Calculated properties

When a substitutional Hf atom in cubic diamond (C) (charge +1, spin 1/2, about Cs symmetry, nucleus: C with 3 C at 1.46 to 1.53 Å and 1 Hf at 1.89 Å, with the most spin, mean of 2 alike) is calculated with HSE, the isotropic ¹³C hyperfine coupling constant is 38.0 MHz, the axial component b of the carbon-13 hyperfine tensor (A∥ = a + 2b) is 33.7 MHz, the spin density integrated over the atom's Voronoi cell is 0.263 electrons, the N_s↑ − N_s↓ in the atom's PAW sphere is 0.011 electrons and the N_p↑ − N_p↓ in the atom's PAW sphere is 0.179 electrons. We ran PBEsol on HSE06 geometries on a complex of a native C interstitial and a substitutional vanadium impurity at the Si site in 4H-SiC (4H polytype, charge 0, spin 1/2, on the quasi-cubic site of Si, about Cs symmetry, nucleus: C with 1 C at 1.34 Å, 1 Si at 1.75 Å and 1 V at 1.87 Å, part of the defect, 1.87 Å from the atom with the most spin) and found that its isotropic ¹³C hyperfine coupling constant is 5.58 MHz, its axial component b of the carbon-13 hyperfine tensor (A∥ = a + 2b) is 16.0 MHz and its spin density integrated over the atom's Voronoi cell is 0.172 electrons.